At the DFT-r2SCAN level, one additional C atom incorporated in an amorphous Ta4N5 matrix (in one cell, at the highest saddle of the easiest endless path, with nearby atoms N 1.45, Ta 2.09, Ta 2.22, Ta 2.25, Ta 2.33 Å away) (remark: a learned potential made the glass; no mode is imaginary here, as the unstable one also moves the host) shows an ω_min of the three C vibrational modes in the frozen-host approximation of 259 cm-1, a partial-Hessian vibrational frequency (only the C atom displaced, middle of three modes) of 665 cm-1 and a highest of the three normal-mode frequencies of carbon in a rigid host of 832 cm-1. According to RPBE//rev-vdW-DF2, atomic hydrogen on the (0001) surface of ruthenium precovered with 2.5 ethylcyclopentadienyl groups per square nanometer (in-plane cell area 1.59 nm²) (remark: the same calculation in rev-vdW-DF2 missed its lab check on clean surfaces) has an energy of formation from H2(g) of -0.32 eV. According to ωB97M(2) with measured sublimation enthalpies, the reaction 1/2 [RhCl(PF3)2]2(g) + 1/2 SiH4(g) → Rh(s) + 2 PF3(g) + 1/2 SiCl2(g) + H2(g) (remark: the same calculation in ωB97M-V missed its lab check) has a reaction enthalpy at 298 K of 1.06 eV. According to r2SCAN-D4/SMD//B3LYP-D4 with 12 explicit outer waters, the aqueous-phase complex formation equilibrium [Cr(H2O)6]³⁺ + CH2N5⁻ ⇄ [Cr(CH3N5)(OH)(H2O)4]²⁺ + H2O (ligand, in any protonation state: 5-aminotetrazolate) (remark: the same calculation in ωB97M-V/SMD missed its lab check; the method's mean absolute error on like measurements is 1.9 log units) has a log₁₀ K_bind (25 °C) of 5.7.